Compound  Symmetry  Functional  Result
orthorhombic WNi3 intermetallic  Pmmn  HSE  average DOS within approximately ±0.4 eV of the Fermi level 0.402 states/eV per atom; Hill-averaged shear modulus GH 108.8 GPa; Young's modulus E in the Hill approximation 288.1 GPa; Poisson's ratio (Hill) 0.324; polycrystalline longitudinal elastic wave velocity vl 5.667 km s⁻¹; isotropic aggregate VS 2.892 km s⁻¹
Fe8Cd  I4/mmm  r²SCAN  density 8.123 g cm⁻³; mean nearest-neighbor separation 2.442 Å; lattice constant a 8.783 Å; c-axis lattice parameter 2.964 Å; mean distance d_avg of the 8 nearest atoms from the Cd site 2.660 Å